{"compound": "La4Zr3O12", "space_group": "R-3", "system": "+1.5% shear strain between [11-20] and [0001]", "method": "MACE-MPA-0 (machine-learned potential)", "strain-induced change in total energy [meV per atom]": 0.700, "tangential stress [GPa]": 1.060}
{"compound": "orthorhombic tin selenide", "space_group": "Pnma", "system": "+0.5% [100] uniaxial strain", "method": "rev-vdW-DF2", "strain-induced change in total energy [meV per atom]": 0.104, "uniaxial tensile stress (negative in compression) [GPa]": 0.271}
{"compound": "ordered GaP0.5As0.5", "space_group": "Pm", "system": "(010) biaxial strain, ε = +1.2%", "method": "SevenNet-l3i5 (machine-learned potential)", "strain-induced change in total energy [meV per atom]": 2.560, "half-trace of the in-plane stress tensor (compression negative) [GPa]": 1.533}
{"compound": "delta-MoN", "space_group": "P63mc", "system": "-1.5% uniaxial strain along [0001]", "method": "MACE-MPA-0 (machine-learned potential)", "strain-induced change in total energy [meV per atom]": 4.169, "uniaxial tensile stress (negative in compression) [GPa]": -8.746}
{"compound": "Fe3CoMn3", "space_group": "Cm", "system": "(100) biaxial strain, ε = +1%", "method": "MACE-MPA-0 (machine-learned potential)", "strain-induced change in total energy [meV per atom]": 1.368, "half-trace of the in-plane stress tensor (compression negative) [GPa]": 1.897}
{"compound": "ordered LiTa0.5Nb0.5O3", "space_group": "R-3", "system": "+3% [11-20] uniaxial strain", "method": "GGA-PBEsol", "strain-induced change in total energy [meV per atom]": 6.113, "uniaxial tensile stress (negative in compression) [GPa]": 6.471}
{"compound": "ordered CdSe0.5Te0.5", "space_group": "P-4m2", "system": "(001) biaxial strain, ε = -0.8%", "method": "PET-OMAD-S+D3(BJ) (machine-learned potential)", "strain-induced change in total energy [meV per atom]": 0.517, "half-trace of the in-plane stress tensor (compression negative) [GPa]": -0.345}
{"compound": "Ga2AlP3", "space_group": "P3m1", "system": "+2% biaxial strain in the (0001) plane, other dimensions held", "method": "GGA-PBEsol", "strain-induced change in total energy [meV per atom]": 9.909, "half-trace of the in-plane stress tensor (compression negative) [GPa]": 3.910}
{"compound": "monoclinic gallium oxide", "system": "uniaxial ε_[010] = +3%, ε⊥ = 0", "method": "GGA-PBEsol", "strain-induced change in total energy [meV per atom]": 9.188, "uniaxial tensile stress (negative in compression) [GPa]": 8.862}
{"compound": "TaWMo2", "space_group": "P2/m", "system": "(001) biaxial strain, ε = +2%", "method": "EAM (force field)", "strain-induced change in total energy [meV per atom]": 17.39, "half-trace of the in-plane stress tensor (compression negative) [GPa]": 8.381}
{"compound": "In3GaO6", "space_group": "R3", "system": "-1% biaxial strain in the (0001) plane", "method": "GGA-PBEsol", "strain-induced change in total energy [meV per atom]": 2.770, "half-trace of the in-plane stress tensor (compression negative) [GPa]": -3.512}
{"compound": "Ba2ZrPbO6", "space_group": "Fm-3m", "system": "+1.5% biaxial strain in the (111) plane, other dimensions held", "method": "PET-OMat-S (machine-learned potential)", "strain-induced change in total energy [meV per atom]": 6.190, "half-trace of the in-plane stress tensor (compression negative) [GPa]": 4.074}
{"compound": "C3Si2", "space_group": "R3m", "system": "-3% biaxial strain in the (11-20) plane", "method": "MEAM (force field)", "strain-induced change in total energy [meV per atom]": 18.38, "half-trace of the in-plane stress tensor (compression negative) [GPa]": -14.73}
{"compound": "ordered Sc0.5In0.5N", "space_group": "C2/m", "system": "(001) biaxial strain, ε = +2.25%", "method": "LDA", "remark": "doubtful", "strain-induced change in total energy [meV per atom]": 14.90}
{"compound": "Sr4RuIrO8", "space_group": "C2/m", "system": "(010) biaxial strain, ε = -2%", "method": "SevenNet-0 (machine-learned potential)", "strain-induced change in total energy [meV per atom]": 6.700, "half-trace of the in-plane stress tensor (compression negative) [GPa]": -3.876}
{"compound": "CsPbIClBr", "space_group": "Pmmm", "system": "strained +1.5% in shear between [010] and [100]", "method": "MACE-MPA-0 (machine-learned potential)", "strain-induced change in total energy [meV per atom]": 0.197, "tangential stress [GPa]": 0.094}
{"compound": "Ti3CN2", "space_group": "Immm", "system": "-2.4% biaxial strain in the (001) plane, other dimensions held", "method": "PET-OMAD-S (machine-learned potential)", "strain-induced change in total energy [meV per atom]": 24.25, "half-trace of the in-plane stress tensor (compression negative) [GPa]": -17.87}
{"compound": "antimony telluride", "space_group": "R-3m", "system": "+3% biaxial (0001) strain at constant perpendicular cell length", "method": "PET-MAD-S 1.6+D3(BJ) (machine-learned potential)", "strain-induced change in total energy [meV per atom]": 13.58, "half-trace of the in-plane stress tensor (compression negative) [GPa]": 2.078}
{"compound": "MgCd2Te3", "space_group": "P3m1", "system": "-1% biaxial strain in the (0001) plane", "method": "GGA-PBEsol", "strain-induced change in total energy [meV per atom]": 1.659, "half-trace of the in-plane stress tensor (compression negative) [GPa]": -0.714}
{"compound": "potassium bifluoride", "space_group": "I4/mcm", "system": "(110) biaxial strain, ε = -1.2%", "method": "PET-OMAD-S (machine-learned potential)", "strain-induced change in total energy [meV per atom]": 0.725, "half-trace of the in-plane stress tensor (compression negative) [GPa]": -0.737}
{"compound": "CuAu-ordered Ga0.5Al0.5As", "space_group": "P-4m2", "system": "uniaxial ε_[001] = +2%, ε⊥ = 0", "method": "LDA", "strain-induced change in total energy [meV per atom]": 2.987, "uniaxial tensile stress (negative in compression) [GPa]": 2.228}
{"compound": "ordered Ge0.1Si0.9", "space_group": "R3m", "system": "(0001) biaxial strain, ε = -0.75%", "method": "GGA-PBE", "strain-induced change in total energy [meV per atom]": 1.494, "half-trace of the in-plane stress tensor (compression negative) [GPa]": -1.560}
{"compound": "wurtzite beryllium oxide", "space_group": "P63mc", "system": "+0.8% [0001] uniaxial strain", "method": "PET-OMAD-S+D3(BJ) (machine-learned potential)", "strain-induced change in total energy [meV per atom]": 0.647, "uniaxial tensile stress (negative in compression) [GPa]": 3.809}
{"compound": "CdZnSe2", "space_group": "P3m1", "system": "+1.5% shear strain between [1-100] and [0001]", "method": "CHGNet 0.3.0 (machine-learned potential)", "strain-induced change in total energy [meV per atom]": -0.027, "tangential stress [GPa]": 0.006}
{"compound": "SnPb3Se4", "space_group": "Cmmm", "system": "+1.5% biaxial (001) strain at constant perpendicular cell length", "method": "CHGNet 0.3.0 (machine-learned potential)", "strain-induced change in total energy [meV per atom]": 3.314, "half-trace of the in-plane stress tensor (compression negative) [GPa]": 1.163}
{"compound": "ordered Sn0.75Ge0.25O2", "space_group": "Cmmm", "system": "+2% [010] uniaxial strain", "method": "PET-OMAD-S (machine-learned potential)", "strain-induced change in total energy [meV per atom]": 4.864, "uniaxial tensile stress (negative in compression) [GPa]": 6.584}
{"compound": "ordered PbHf0.5Zr0.5O3", "space_group": "P4mm", "system": "+2% biaxial (100) strain at constant perpendicular cell length", "method": "PET-OMat-S (machine-learned potential)", "strain-induced change in total energy [meV per atom]": 9.546, "half-trace of the in-plane stress tensor (compression negative) [GPa]": 4.815}
{"compound": "In2GaN3", "space_group": "Pm", "system": "-1.2% [010] uniaxial strain", "method": "PET-OMat-S (machine-learned potential)", "strain-induced change in total energy [meV per atom]": 1.176, "uniaxial tensile stress (negative in compression) [GPa]": -2.186}
{"compound": "Mg5ZnO6", "space_group": "C2/m", "system": "strained +3% in shear between [001] and [010]", "method": "rigid-ion Morse (force field)", "strain-induced change in total energy [meV per atom]": 2.537, "tangential stress [GPa]": 2.876}
{"compound": "Fe3Pt2Ni3", "space_group": "Pmmm", "system": "strained +4.5% in shear between [100] and [010]", "method": "PET-OMat-S (machine-learned potential)", "strain-induced change in total energy [meV per atom]": 9.581, "tangential stress [GPa]": 5.479}
{"compound": "PdSeS", "space_group": "Pca21", "system": "(001) biaxial strain, ε = -1.5%", "method": "rVV10", "strain-induced change in total energy [meV per atom]": 3.606, "half-trace of the in-plane stress tensor (compression negative) [GPa]": -1.839}
{"compound": "zinc-blende cadmium telluride", "space_group": "F-43m", "system": "uniaxial ε_[001] = +1.6%, ε⊥ = 0", "method": "r²SCAN", "strain-induced change in total energy [meV per atom]": 1.443, "uniaxial tensile stress (negative in compression) [GPa]": 0.812}